[r2SCAN] MgNi2Ga [Fm-3m], (110) surface, 4.1 Å film: work function = 3.84 eV
[PBE] Hg3Se2Te(010) [Imm2], thickness t = 20.4 Å: work function = 5.16 eV
[r²SCAN+D3(BJ)] AuSr2C, film, in (001) orientation,, ~10 Å thick, outermost Au replaced by As: work function = 2.74 eV
[r2SCAN] β-MoB(001), thickness t = 7.7 Å: work function = 4.21 eV
[PBEsol] CaBAs(010) [C2/m], thickness t = 7.1 Å: work function = 3.40 eV
[PBE+D3] PbSi3C3Sn, 2D form (remark: doubtful): work function = 4.08 eV
[LDA] gudmundite (FeSbS), (010) surface, thickness t = 8.8 Å (remark: doubtful): work function = 4.77 eV
[PBEsol] MnP-type NiSi [Pnma], (100) surface, 5.1 Å film: work function = 4.94 eV [experiment: NiSi (Pnma): work function 4.84 eV]